At the HSE06 level, Ba6Al2O10 (space group I4/m, No. 87) shows a least vertical distance from the electrons' band to the next, near its edge, in HSE06, up to 5 eV of 1.86 eV.

At the r²SCAN+U with independent particles and HSE06's gap level, FeAlO5P (space group P2_1/c, No. 14) (gap: HSE06, wavelength: 589, thickness: 500) shows an absorption coefficient at 589 nm of 0.00 per μm, a limiting solar efficiency of a film 500 nm thick of 0.0 %, an electronic permittivity by independent particles of 2.60 and a Abbe number of 59.2.

At the HSE06+D3 level, ordered MgTe0.75S0.25 (space group Pmm2, No. 25) shows an energy of formation of -1.1 eV/atom.

At the r2SCAN level, Hf6CN2 (space group P-31m, No. 162) shows a volume of 16 Å³/atom.

According to PBEsol, Ga3Fe2 (space group P-3m1, No. 164) has a bulk modulus of 123 GPa.

According to HSE06, HfRbF5 (space group Cmce, No. 64) has a calculated least direct gap of 9.13 eV.

According to the study of doping limits (r²SCAN, against HSE06's band edges), LaAl3O6 (space group C2/c) has a n-type doping limit below the conduction-band bottom of 0.27 eV.

According to r2SCAN, a (111) slab of CoHf2As (space group P2_1/m, No. 11) has a surface energy of 1.6 J/m2.

According to r2SCAN, a (100) slab of A15 Mo3Ge (space group Pm-3n, No. 223) has a surface energy of 2.5 J/m2.

According to the study of doping limits (r²SCAN, against HSE06's band edges), Ga2Ag2TeS3 (space group C2, No. 5) has a n-type doping limit below the conduction-band bottom of 0.561 eV and a p-type doping limit above the valence-band top of 0.18 eV.

At the r2SCAN level, a zinc interstitial (Zn_{i}) in Mo3Gd2O12 (space group P-42_1m, No. 113) shows a binding energy of one added Zn atom of -1.36 eV, a voltage for one added Zn atom of -0.68 V, a volume that one added Zn atom takes up of -3.7 Å³ and a change of the cell's net moment with one Zn atom added of 0.00 μB.

According to RPBE, a (130) slab of Hf4BN2 (space group Cmcm, No. 63) has an adsorption energy of H by RPBE of -1.25 eV, an adsorption energy of Cl by RPBE of -2.57 eV and an adsorption energy of H less that of Cl by RPBE of 1.32 eV.

According to evGW0 from r²SCAN, Sn2Be2AsP3 (space group C2, No. 5) has a least direct gap by evGW0 of 1.83 eV.

According to r2SCAN, the (110) surface of CuCdGaS3 (space group C2221) has a surface energy of 0.5 J/m2.

According to band alignment in G0W0 (on r²SCAN's bands), a (10-11) slab of Ca2BaBr6 (space group P-31m, No. 162) (remark: about 0.7 eV more on a face of like energy) has an ionisation energy by G0W0 at the most stable face of 9.28 eV and an electron affinity by G0W0 at the most stable face of 1.85 eV.

According to r2SCAN, GaZnZr6 (space group Pm-3, No. 200) (remark: −4.14 eV on another face) has an adsorption energy of O by r2SCAN of -3.70 eV.